Simulation summary

chalcopyrite CuBSe$_{2}$ (#122), Pd substitutional on Cu, 10% Pd doping
functional: r2SCAN+D3(BJ)
net spin moment of the cell: 1 μB
largest spin moment on one atom: 0.417 μB